antipolar orthorhombic (Pbca) Hf0.5Zr0.5O2 with Zn on 3.12% of the cation sites and compensating vacancies on 1.56% of the O sites, clamped to the polar phase's (111) plane at +2% biaxial strain, in its own lowest orientation, one quasi-random Zr16Hf15ZnO63 cell
functional: r²SCAN+rVV10
effective coordination number (ECN) of O: 3.4
average bond length of O: 2.152 Å

amorphous ternary oxide containing indium and gallium in a mole ratio of 1 to 1, In atom (bonded to 5 O; 3.86 Å from the defect) at an O vacancy with one H 2.4 Å away (charge -1; as H on metal; the missing O was bonded to 1 In and 2 Ga; the metals nearest to the vacant site are Ga at 1.3 Å, In at 1.9 Å, Ga at 2.2 Å, Ga at 3.6 Å and In at 3.6 Å)
functional: DFT-r2SCAN
remark: such values missed their lab check, which had only other elements; a learned potential made the glass; metals trap two of the electrons, and in HSE06 such forms are almost never as stable as charge +1
nuclear quadrupole interaction constant C_Q(¹¹⁵In): 222 MHz
η (EFG): 0.20

Mg-substituted polar orthorhombic Hf<sub>0.75</sub>Zr<sub>0.25</sub>O<sub>2</sub> with Mg on 3.12% of cation sites and 1.56% of the O sites vacant to compensate it, fully relaxed, one Hf<sub>23</sub>Zr<sub>8</sub>MgO<sub>63</sub> special quasirandom structure (SQS), single-domain, x_1 along the long axis and x_3 along P, with P referenced to fluorite
functional: r²SCAN+rVV10
remark: not checked against measurements
piezoelectric strain constant d<sub>33</sub>: -1.9 pm/V
piezoelectric strain constant d<sub>31</sub>: -2.2 pm/V
piezoelectric strain constant d<sub>32</sub>: -2.3 pm/V
piezoelectric strain constant d<sub>15</sub>: -2.5 pm/V
piezoelectric strain constant d<sub>24</sub>: 7.2 pm/V
piezoelectric strain coefficient d33,f of a laterally clamped film, along c: -3.27 pm/V

antipolar orthorhombic (Pbca) ZrO2 with Ti on 12.5% of the cation sites, clamped to the polar phase's (111) plane at 0% biaxial strain, in its own lowest orientation, one quasi-random Zr28Ti4O64 cell
functional: r²SCAN+rVV10
remark: not checked against measurements
film energy relative to the polar orthorhombic phase (Pca2_1) film: -5.4 meV per formula unit

α-cristobalite SiO2(101) with 4.9 single silanols per nm², C atom (in C10H26MoN3O; bonded to 3 H and N; one of 2 alike) of the adsorbed product of the step O-Mo(NtBu)2(NMe2)* + H2O → O-Mo(NtBu)(NHtBu)(NMe2)(OH)* (earlier: Mo(NtBu)2(NMe2)2 binds at O-H and loses NMe2 as HNMe2), coverage 0.61 per nm²
functional: r²SCAN+rVV10
remark: the product may have lower forms
smallest bonded C–H distance: 1.08 Å
distance from C to its farthest bonded H neighbor: 1.10 Å
C-N bond distance: 1.46 Å
z coordinate relative to the highest non-hydrogen atom of the slab without adsorbate: 2.0 Å

amorphous In-Ga-Zn oxide (In:Ga:Zn = 3:2:1), In atom (neighbours O at 2.14, 2.14, 2.15, 2.18 and 2.22 Å; nearest metal Ga at 3.03 Å; 2.02 Å from the defect) at an O vacancy (charge +2; the missing O was bonded to 3 In; nearest metals In at 2.0 Å, In at 2.3 Å, In at 2.4 Å, Ga at 3.1 Å and Ga at 3.4 Å)
functional: HSE06 ΔSCF on r²SCAN geometries
remark: not checked against measurements; a learned potential made the glass; without the cell's charged background, about 0.2 eV higher per unit of positive charge
In 3d binding energy relative to the average for indium in the defect-free film: 0.83 eV

aminated monoclinic HfO2(001), with 3.8 bridging NH2 and 3.8 bridging OH per nm², then modified (NH2 replaced by Cl: 3.8 per nm²), recoil ejection of HfCl from the surface, whole-group outward normal kick of HfCl (shared ligands counted), surface bonds 5 Hf-O + 1 Cl-Hf, Hf depth 2.26 Å below the highest atom, 1.06 nm² cell at 0 K
functional: r²SCAN molecular dynamics
remark: not checked against measurements
estimated asymptotic outward kinetic energy of HfClO(OH) for an initial recoil energy of 16.96 eV: 3.26 eV
estimated asymptotic outward kinetic energy of HfClO(OH) for an initial recoil energy of 28.27 eV: 14.48 eV

an extra Pt atom in hydrogenated amorphous silicon nitride (SiN:H) with 20% H, Fermi level at mid-gap
functional: PBEsol on r²SCAN geometries
remark: not checked against measurements; the glass is a bond-switching model
thermodynamically stable charge state: 0.00 e

dissociation of adsorbed Ni(CH<sub>2</sub>CHCH<sub>2</sub>)<sub>2</sub> into adsorbed Ni(CH<sub>2</sub>CHCH<sub>2</sub>)(CH<sub>2</sub>CHCH) and adsorbed H on the Si-terminated (111) surface of NiSi<sub>2</sub> precovered with 7.8 H per nm², 1.15 nm² surface supercell
functional: optB88-vdW//rev-vdW-DF2
remark: the same calculation in rev-vdW-DF2 missed its lab check on clean surfaces' barriers; the barrier may be too high, as the path starts above the reactants' lowest state; the layer rearranges into a higher form than its reference, and a lower one may exist
transition-state energy referenced to the vapor-phase reactant: 0.38 eV
change in apparent activation energy relative to the clean surface, both measured from the gas phase: 1.98 eV

a-Ga<sub>2</sub>O<sub>3</sub>, O atom (bonded to 3 Ga; 2.64 Å from the defect) at an O vacancy with one H 3.0 Å away (charge -1; as H on metal; the missing O was bonded to 3 Ga; the metals nearest to the vacant site are Ga at 1.5 Å, Ga at 1.8 Å, Ga at 2.3 Å, Ga at 3.2 Å and Ga at 3.5 Å)
functional: HSE06 on r²SCAN geometries
remark: such values missed their lab check; a learned potential made the glass; metals trap two of the electrons
NQCC C_Q for ¹⁷O: 5.56 MHz

4H-SiC, complex of a B dopant on a C site and a S dopant on a C site (BC–SC), 4H structure, net charge +1, Cs-symmetric geometry
functional: DFT-r2SCAN
mean B–Si distance (defect B to 4 Si neighbours): 1.902 Å
total spin moment m<sub>spin</sub>: 0 μB

amorphous Al2O3 on amorphous InGaZn4O7, O atom (bonded to 1 H at 0.97 Å, 1 Ga at 1.88 Å, 1 Zn at 1.96 Å and 1 In at 2.30 Å; bonded to the added H; 4.2 Å into the amorphous InGaZn4O7 from the interface) at C on O's site with added H (charge +7; 2.8 Å into the amorphous InGaZn4O7 from the interface) in a stack
functional: HSE06 ΔSCF
remark: atoms' shifts narrowly missed their lab check; one small model of the interface; includes a wider rearrangement of the stack; an unsure alignment; atoms move off their sites
O 1s XPS peak shift toward higher binding energy from the average position inside the amorphous InGaZn<sub>4</sub>O<sub>7</sub> before the defect is introduced: 3.05 eV

adsorbate-free NiAl(110), ordered monolayer of the phosphonic acid C4H11O3P (R-PO(OH)2 → RPO3* + H2, R = butyl)
functional: r²SCAN+rVV10 on rev-vdW-DF2 geometries
remark: this kind of calculation missed its lab check; at one density or more, the molecules pull a cation off the surface, and may etch it
surface coverage giving the lowest energy per molecule, out of 3.46 and 4.33: 3.46 molecules/nm²

amorphous ternary oxide containing indium and zinc in a mole ratio of 1 to 1, In atom (neighbours O at 2.13, 2.15, 2.21, 2.22 and 2.28 Å; H at 1.93 Å; nearest metal Zn at 3.13 Å; 1.92 Å from the defect) at an O vacancy holding one H (charge +1; as H on metal; the missing O was bonded to 3 In; nearest metals In at 1.9 Å, In at 2.3 Å, In at 2.6 Å, Zn at 3.3 Å and Zn at 3.3 Å)
functional: DFT-r2SCAN
remark: not checked against measurements; a learned potential made the glass; includes a lasting rearrangement of the glass; without the cell's charged background, about 0.2 eV higher per unit of positive charge; with the core hole its sign may differ
In 1s binding energy shift without final-state effects, relative to the In average in the defect-free film: 0.05 eV
initial-state contribution to the In 1s binding energy shift, referenced to the same atom with no defect present: 0.18 eV

wurtzite GaN with Zn on 4.17% of the cation sites and Ge on 4.17% of the cation sites, stress-free, one quasi-random Ga44Zn2Ge2N48 cell, uniform polarization reversal through the layered hexagonal structure
functional: DFT-r2SCAN
remark: the same calculation in r2SCAN+rVV10 missed its lab check; real films switch at far lower fields
intrinsic E<sub>c</sub> from the steepest slope of the path (forward): 38.8 MV/cm
intrinsic E<sub>c</sub> from the steepest slope of the path (backward): 39.2 MV/cm

alpha-Bi<sub>2</sub>Se<sub>3</sub>, Re dopant on a Bi site (ReBi), Δμ_Re = 0 eV, Δμ_Bi = 0 eV, relative to the elemental phases
functional: r²SCAN+rVV10 with HSE06 band edges
remark: the defect may not keep this charge in a larger cell; not checked against measurements
formation energy E<sub>f</sub> of the defect with charge +4 for a Fermi level at the top of the valence band: 1.44 eV
formation energy E<sub>f</sub> of the defect with charge +3 for a Fermi level at the top of the valence band: 1.34 eV

zinc-blende SiGe (F-43m), interstitial Cr, an ordered alloy, charge +1, spin 5/2, about Td symmetry, nucleus: Ge with 4 Si at 2.39 to 2.40 Å, 4.9 Å from the atom with the most spin, mean of 4 alike
functional: DFT-HSE06
∫(ρ↑ − ρ↓) dV over the atom's Voronoi cell: 0.007 electrons
site-projected net spin of s character (PAW sphere): 0.003 electrons
integrated d spin density inside the atomic PAW sphere: 0.002 electrons

calcium-doped ZrO<sub>2</sub>, antipolar orthorhombic phase (Pbca), 6.25% of cation sites doped, 3.12% of oxygen sites vacant as compensation, polar-phase (001) in-plane lattice, ε<sub>∥</sub> = -2%, this phase in its lowest-energy epitaxial orientation, single quasirandom Zr<sub>30</sub>Ca<sub>2</sub>O<sub>62</sub> supercell
functional: HSE06 on r²SCAN+rVV10 geometries
remark: not checked against measurements
calculated electronic band gap (counting any defect levels): 5.13 eV

amorphous In2O3, In atom (bonded to 6 O; 2.61 Å from the defect) at interstitial H (charge +1; as a hydroxyl; nearest metals In at 2.6 Å, In at 2.6 Å, In at 2.6 Å, In at 2.7 Å and In at 2.8 Å)
functional: DFT-r2SCAN
remark: not checked against measurements; a learned potential made the glass; without the cell's charged background, about 0.2 eV higher per unit of positive charge; with the core hole its sign may differ
In 1s binding energy shift without final-state effects, relative to the In average in the defect-free film: -0.13 eV
initial-state contribution to the In 1s binding energy shift, referenced to the same atom with no defect present: 0.26 eV

2H-MoTe2 (P63/mmc) with Br on 1% of the Te sites (2.6×10²⁰ cm⁻³), bulk layered crystal, periodic array of neutral dopants, at the undoped r2SCAN+rVV10 lattice, site symmetry m, no spin-orbit coupling
functional: LAK on r²SCAN+rVV10 geometries
remark: not checked against measurements; another form is close in energy, and other methods may prefer it
E<sub>C</sub>,K − E<sub>CBM</sub> (undoped host): 0.171 eV
doped-minus-undoped energy of the conduction valley at K relative to the conduction band edge: -0.017 eV
K valley depth below the valence band maximum (undoped host): 0.025 eV
Δ(E<sub>VBM</sub> − E_K) of the valence valley at K on doping: -0.004 eV

the aqueous cleavage of the Si-O bond of Si(OH)3-OH by H3PO4, 4 further explicit waters, etchant at 1 mol/L, associative path
functional: B3LYP-D4/C-PCM
remark: this method missed its lab check
free-energy increase ΔG at 25 °C between the two states identified by ωB97M-V as setting the barrier: 58.3 kJ mol⁻¹

CH<sub>3</sub>C(CH<sub>2</sub>)CH<sub>3</sub> adsorbed on Al/Cu-terminated θ-CuAl<sub>2</sub>(101)
functional: rev-vdW-DF2
change in zero-point vibrational energy (ZPVE) upon adsorption: 0.01 eV
net adsorbate charge (Bader partitioning of the electron density): -0.06 e
Δφ on adsorption at 1.41 nm² per adsorbate: -0.59 eV
top harmonic vibrational frequency of the adsorbed species: 3110 cm-1

rearranged form of bare β-Si3N4(0001), one impact of a neutral 25 eV Ar atom, incident along the normal, on a line that passes 1.78 Å from N 0.8 Å below the top and 0.46 Å from Si 1.9 Å below the top, slab at 0 K
functional: r²SCAN molecular dynamics
remark: one trajectory, not a mean
kinetic energy of the remaining atoms at the end of the simulation (208 fs): 5.68 eV
ΔPE at the last time step (208 fs): 4.66 eV
E<sub>diss</sub> (damping into the surrounding solid, end of the 208 fs run): 10.60 eV

Ru2Al3 (I4/mmm), Y on Al's site, the lowest of the inequivalent sites, rich limits set by the pure elements or spontaneous vacancies, ignoring other compounds
functional: optB86b-vdW on r²SCAN geometries
remark: not checked against measurements
Y impurity formation energy in the Ru-rich limit, referenced to bulk Y: 0.11 eV
Y impurity formation energy in the Al-rich limit, referenced to bulk Y: 1.23 eV

CH3CH(CH3)NCC(a) → CH3CH(CH3)N(a) + C2(a), CoSi2(110), Co/Si termination
functional: rev-vdW-DF2
C–N distance in the transition state, breaking bond: 1.92 Å
absolute value of the transition-state imaginary frequency, frozen slab: 405 cm-1
Q<sub>ads</sub>^TS (Bader, net): -2.71 e
ΔZPE‡ (forward): -0.08 eV

Rh(C<sub>2</sub>H<sub>4</sub>)<sub>2</sub>(acac) + HF → RhH(C<sub>2</sub>H<sub>4</sub>)<sub>2</sub>(acac)F (gas phase, oxidative addition), acac: acetylacetonate
functional: PBE0-D3(BJ)//ωB97X-D3(BJ)
remark: the same calculation in ωB97M-V missed its lab check on activation energies
Δ‡H at 298 K (singlet PES, referenced to separated reactants): 153.0 kJ mol⁻¹

AlN (10-10) facet with one Al–NH<sub>2</sub> bond per top Al and one N–H bond per top N, reaction N-AlH2(NEtMe2)* + NH3 → N-AlH(NH2)(NEtMe2)* + H2 (co-reactant's ligand exchange; following N-H* + AlH3(NEtMe2) → N-AlH2(NEtMe2)* + H2; the grafted Al is bonded to one N and two NH2 of the surface), 0.93 nm² surface cell
functional: rev-vdW-DF2//r²SCAN+rVV10
remark: not checked against measurements; a ligand had already left the adsorbed group, unlike in the equation; the reference surface relaxed to a lower form; the starting fragment isn't quite the equation's
reactant adsorption energy (negative if bound): -0.32 eV
overall reaction energy ΔE (isolated reactants → isolated products): -0.64 eV
reaction energy ΔE at the best site sampled, with reactants and products at infinite separation: -0.68 eV
energy of the adsorbed products relative to the separated reactants, prior to desorption: -0.72 eV
energy change on desorption of the product molecule (adsorbed → gas): 0.08 eV

B GB diffusion in fcc Rh (along the Σ7 (321)[-111] symmetric tilt GB)
functional: RPBE
remark: the same calculation in r2SCAN missed its lab check
substitutional B energy relative to the most stable B site there: 0.88 eV
ΔE(B_i) relative to the most stable B state there: 0.00 eV

rhombohedral BaTiO<sub>3</sub>, Zn dopant on a Ba site (ZnBa)
functional: DD-RSH-CAM
remark: this charge state isn't settled
nearest-neighbour Zn–O distance, charge state +4: 1.97 Å
Δr(Zn) from the lattice site, q = +4: 0.96 Å
nearest-neighbour Zn–O distance, charge state +3: 2.05 Å
Δr(Zn) from the lattice site, q = +3: 1.10 Å
nearest-neighbour Zn–O distance, charge state +2: 2.02 Å
Δr(Zn) from the lattice site, q = +2: 0.90 Å

the reaction SiBr2I* → SiBrI* + Br* on Sc/Si-terminated ScSi(010) (axes c < a < b)
functional: r²SCAN+rVV10//rev-vdW-DF2
remark: not checked against measurements
reaction energy at infinite separation of the adsorbed species: -1.14 eV

an intermediate of the gas-phase ligand exchange Ga(C2H5)2(CH3) + Al(CH3)3 → Ga(C2H5)(CH3)2 + Al(C2H5)(CH3)2, singlet, with both the old and the new bonds
functional: r²SCAN-D4//ωB97X-D3(BJ)
remark: not checked against measurements
relative enthalpy ΔH at 298 K (isolated reactants taken as zero): -69.3 kJ mol⁻¹

the reaction Ir(Cp)* + O* → Ir(cyclo[CCHCHCHCH])* + OH* on Ir(100)
functional: harmonic transition-state theory on optB88-vdW//rev-vdW-DF2
remark: the same calculation in rev-vdW-DF2 missed its lab check on barriers; an adsorbate's ring lies on the surface, and has nearly left its metal
log10 of the reverse rate coefficient in s⁻¹ per surface site at 300 °C, for unit coverages of the reacting species: 2.9